Computed values

According to PBE0-D3(BJ) on r2SCAN+rVV10 geometries, one Ar atom in BPSG with an atomic ratio B:P:Si = 3:2:14 (modeled as Si28B6P4O75) (lowest-energy site in one cell, centered 2.93 Å from the nearest atom of the pristine glass, shortest contact Ar–O 3.09 Å) (remark: not checked against measurements; the glass is a bond-switching model) has an incorporation energy relative to the isolated gas species (negative if bound) of -0.13 eV.

At the r2SCAN+rVV10 level, one CH4 molecule in amorphous SiO2 network (lowest-energy site in one cell, centered 3.01 Å from the nearest atom of the pristine glass, shortest contact H–O 2.68 Å) (remark: not checked against measurements; a learned potential made the glass) shows an incorporation energy relative to the isolated gas species (negative if bound) of -0.29 eV and an E_sol(with ZPE) − E_sol(without ZPE) of 0.05 eV.

At the PBEsol on r2SCAN geometries level, carbon-site copper (Cu_C) in vanadium aluminium carbide (space group P6_3/mmc) (remark: not checked against measurements) shows a dissolution energy of Cu with bulk Cu and diamond as reference states of 5.91 eV.

At the r2SCAN+rVV10 on rescaled r2SCAN geometries level, carbon in an interstitial position (C_i) in dititanium nitride (space group P4_2/mnm) (preferred site, C from CH4 with H2 evolution) (remark: not checked against measurements; the lowest interstitial has a host atom off its site, which may take a high barrier to reach; in the undisturbed crystal it would dissolve less, bind to vacancies much more strongly and perhaps move faster) shows a solution energy E_sol excluding zero-point energy of 0.63 eV and a solution energy E_sol with r²SCAN ZPE of 0.07 eV.

According to RPBE on r2SCAN geometries, a ruthenium substitutional (RuCu) in copper (space group Fm-3m) (remark: not checked against measurements) has a dissolution energy of Ru, referenced to bulk Ru of 1.02 eV.

At the PBEsol on rescaled r2SCAN geometries level, boron in an interstitial position (B_i) in ruthenium monoaluminide (space group Pm-3m) (energetically preferred site, B with 2 Al and 4 Ru neighbors, B2H6 as the B source, H2 released) (remark: not checked against measurements) shows a solution energy E_sol excluding zero-point energy of 0.98 eV and a solution energy E_sol with r²SCAN ZPE of 0.67 eV.

According to r2SCAN meta-GGA, aluminum in an interstitial position (Al_i) in nickel monosilicide (space group Pnma) (remark: not checked against measurements; it pushes an atom of Ni off its site) has a dissolution energy of Al, referenced to bulk Al of 2.21 eV.

At the r2SCAN+rVV10 level, one HF molecule in organosilicate glass (SiCOH) in porous form (methyl:Si = 2:3, cell formula Si27C18O45H54) (lowest-energy site in one cell, centered 2.24 Å from the nearest atom of the pristine glass, shortest contact H–O 1.64 Å) (remark: not checked against measurements; the glass is a bond-switching model) shows an incorporation energy relative to the isolated gas species (negative if bound) of -0.53 eV and an E_sol(with ZPE) − E_sol(without ZPE) of 0.07 eV.

According to optB86b-vdW on r2SCAN geometries, silicon-site tin (SnSi) in titanium disilicide (space group Fddd) (Δμi ≤ 0 and vacancy E_f ≥ 0 as the only bounds on the rich limits, no limits from other compounds) (remark: not checked against measurements) has a solution energy of Sn under Ti-rich conditions, relative to bulk Sn of 0.47 eV and a solution energy of Sn under Si-rich conditions, relative to bulk Sn of 1.30 eV.

At the HSE06 on r2SCAN geometries level, an interstitial Cu atom in OSG (SiCOH) with two methyl groups per three Si atoms (charge q = +1, EF − E_VBM = Eg/2, mean of the per-cell minimum-energy sites) (remark: not checked against measurements; the glass is a bond-switching model) shows a solution energy relative to an isolated Cu atom of -1.43 eV.

At the HSE06 on r2SCAN geometries level, a single interstitial Co atom in a-HfO2 (charge q = +3, EF − E_VBM = Eg/2, mean of the per-cell minimum-energy sites) (remark: not checked against measurements; a learned potential made the glass) shows a solution energy relative to an isolated Co atom of -2.12 eV.

According to PBEsol on rescaled r2SCAN geometries, oxygen trapped by the nickel vacancy in trinickel silicide (space group Pm-3m) (O adjacent to 1 Si and 2 Ni, including the cost of creating the vacancy, H2O as O source with H2 as by-product, elemental reservoir for the removed Ni) (remark: not checked against measurements) has a solution energy E_sol excluding zero-point energy of 3.91 eV and a solution energy E_sol with r²SCAN ZPE of 3.69 eV.

At the rev-vdW-DF2 on r2SCAN+rVV10 geometries level, one N2 molecule in hydrogenated amorphous silicon carbonitride (SiCN:H) with 21% H (modelled as Si46N32C26H28) (at one cell's lowest site, centred 2.57 Å from the nearest atom of the undisturbed glass, closest contact N to H 2.60 Å) (remark: not checked against measurements; the glass is a bond-switching model; for the intact gas, which may also react with the glass) shows an incorporation energy relative to the isolated gas species (negative if bound) of -0.28 eV.

At the RPBE on rescaled r2SCAN geometries level, carbon trapped by the silicon vacancy in iridium monosilicide (space group Pnma) (C–Ir coordination number 4, E_f(V_Si) included, reference states: diamond and elemental Si) (remark: not checked against measurements) shows a solution energy E_sol excluding zero-point energy of 3.89 eV.

At the r2SCAN+rVV10 on r2SCAN geometries level, an extra Cu atom in amorphous Hf2Si2O5N2 (charge +1, Fermi level at mid-gap, mean over cells' lowest sites) (remark: not checked against measurements; a learned potential made the glass) shows a dissolution energy relative to bulk Cu of 0.92 eV and a solution energy relative to an isolated Cu atom of -3.22 eV.

According to r2SCAN meta-GGA, a single interstitial Li atom in a-Ti37Al27C36 (geometry-optimized from the largest cavities, site average) (remark: not checked against measurements; a learned potential made the glass) has a dissolution energy relative to bulk Li of 0.17 eV.

According to RPBE on r2SCAN geometries, an extra Pt atom in amorphous Ta4N5 (relaxed from the largest voids, mean over sites) (remark: not checked against measurements; a learned potential made the glass) has a dissolution energy relative to bulk Pt of 0.33 eV.

At the r2SCAN meta-GGA level, silicon in an interstitial position (Si_i) in tungsten hemicarbide (space group P-31m) (remark: not checked against measurements) shows a dissolution energy of Si, referenced to bulk Si of 4.13 eV.

At the optB86b-vdW on r2SCAN geometries level, molybdenum-site ruthenium (RuMo) in molybdenum monocarbide (space group P-6m2) (Δμi ≤ 0 and vacancy E_f ≥ 0 as the only bounds on the rich limits, no limits from other compounds) (remark: not checked against measurements) shows a solution energy of Ru under Mo-rich conditions, relative to bulk Ru of 0.98 eV and a solution energy of Ru under C-rich conditions, relative to bulk Ru of 0.53 eV.

At the r2SCAN meta-GGA level, silicon-site ruthenium (RuSi) in cobalt disilicide (space group Fm-3m) (Δμi ≤ 0 and vacancy E_f ≥ 0 as the only bounds on the rich limits, no limits from other compounds) (remark: not checked against measurements) shows a solution energy of Ru under Co-rich conditions, relative to bulk Ru of 0.12 eV and a solution energy of Ru under Si-rich conditions, relative to bulk Ru of 0.73 eV.

At the optB86b-vdW on r2SCAN geometries level, aluminum-site indium (InAl) in nickel monoaluminide (space group Pm-3m) (remark: not checked against measurements) shows a solution energy of In relative to bulk In and bulk Al of 1.56 eV.

According to PBEsol on r2SCAN geometries, molybdenum in an interstitial position (Mo_i) in tungsten monocarbide (space group P-6m2) (remark: not checked against measurements) has a dissolution energy of Mo, referenced to bulk Mo of 11.00 eV.

According to PBEsol on rescaled r2SCAN geometries, chlorine trapped by the tantalum vacancy in tantalum heminitride (space group P-31m) (Cl with 5 Ta and 4 N neighbors, including Ta vacancy formation, chemical potentials from gaseous Cl2 for Cl and the pure element for Ta) (remark: not checked against measurements) has a solution energy E_sol excluding zero-point energy of 3.12 eV and a solution energy E_sol with r²SCAN ZPE of 3.15 eV.

According to r2SCAN meta-GGA, hydrogen in an interstitial position (H_i) in ditantalum carbide (space group P-3m1) (ground-state configuration, H adjacent to 4 Ta, H2 gas as the H reservoir) (remark: not checked against measurements) has a solution energy E_sol excluding zero-point energy of -0.22 eV and a heat of solution with zero-point correction of -0.10 eV.